Simulation summary

rev-vdW-DF2 on r2SCAN+rVV10 geometries gives the reaction Si-O + HF → Si-F + H-O of one molecule with one Si-O bond in densified amorphous SiO2 (lowest found in a search over such bonds) (remark: barely checked against measurements; the glass is a bond-switching model; probably about 0.2 eV too low, to judge by coupled cluster on molecules) a ΔE‡ (relative to the separated gas molecule and glass) of 0.41 eV. optB88-vdW//r2SCAN+rVV10 gives the reaction [C5H7O2]* + Ru(EtCp)2 → EtCp* + [C5H7O2]Ru(EtCp) (Ru(EtCp)2 = bis(ethylcyclopentadienyl)ruthenium) at a full inhibitor layer of acetylacetone (enol) (bound by Hacac + NH2* → C5H7O2* + NH3; 3.4 per nm²) on amorphous Si3N4 with 4.3 NH2 and 4.3 NH per nm² (1.16 nm² cell) (remark: not checked against measurements; from a constrained structure, not a true saddle; its edge-sharing tetrahedra may be unusually reactive; one patch of a glass that a learned potential made; the slab has a lower form) a TS energy relative to separated reactants of 6.60 eV and a barrier height measured from the adsorbed state of 7.56 eV. optB88-vdW//r2SCAN+rVV10 gives the reaction Hf(OiPr)4 → C12H27HfO4* + H* (by C-H scission; Hf(OiPr)4 = tetraisopropoxohafnium) at a full inhibitor layer of butanethiol (bound by BuSH → C4H9S* + ½ H2; 5.7 per nm²) on bare (0001) face of ruthenium (1.57 nm² cell) (remark: not checked against measurements; from a constrained structure, not a true saddle; the inhibitors move aside, over an unknown barrier) a TS energy relative to separated reactants of 2.93 eV, a barrier height measured from the adsorbed state of 4.05 eV and an increase in TS energy caused by the inhibitor, relative to the uninhibited surface, each at its best site of 5.06 eV. HSE06-D3(BJ)//r2SCAN+rVV10 gives the reaction O-[C2H5]* + MoCl5 → O-MoCl4* + [C2H5]Cl at a full inhibitor layer of iodoethane (bound by EtI + H* → C2H5* + HI; 4.5 per nm²), less one molecule per cell, on a-Al2O3 with a surface OH coverage of 7.2 per nm² (1.11 nm² cell) (remark: not checked against measurements; one patch of a glass that a learned potential made; the slab has a lower form) a TS energy relative to separated reactants of 0.32 eV, a barrier height measured from the adsorbed state of 1.16 eV, an energy of the adsorbed products relative to the separated reactants of -2.32 eV and a net reaction energy with reactants and products at infinite separation of -2.10 eV. optB88-vdW//r2SCAN+rVV10 gives the reaction HfCp(OMe)3 → C8H13HfO3* + H* (by C-H scission; HfCp(OMe)3 = (cyclopentadienyl)trimethoxohafnium) at a full inhibitor layer of aniline (bound by aniline → C6H6N* + ½ H2; 2.0 per nm²), less one molecule per cell, on bare (110) face of tungsten (1.48 nm² cell) (remark: not checked against measurements) a TS energy relative to separated reactants of -1.91 eV, a barrier height measured from the adsorbed state of 0.79 eV, an increase in TS energy caused by the inhibitor, relative to the uninhibited surface, each at its best site of 0.53 eV and an energy of the adsorbed products relative to the separated reactants of -2.97 eV.